{"formula": "N at the Σ5 (210)[001] symmetric tilt grain boundary in bcc Mo", "case": "number of solute atoms per unit GB area = 1.13 nm⁻²", "xc": "DFT-PBEsol", "remark": "the same calculation in r2SCAN missed its lab check", "most negative segregation energy among the sites, from the most stable site in bulk Mo (negative = attractive) [eV]": -2.21}